Computed values

When monoclinic Y2MgMnO6 (P21/c, monoclinic) (at a temperature of 600 K) is calculated with r2SCAN+U, the cubic forces at classical thermal displacements percent of harmonic is 18, the four phonon percent of heat carrying phonons scattering is 10 and the tunnelling percent of conductivity is 17.